Simulation summary

When AlAg3La (I4mm, #107) is calculated with DFT-r2SCAN, the E_f is -0.24 eV/atom.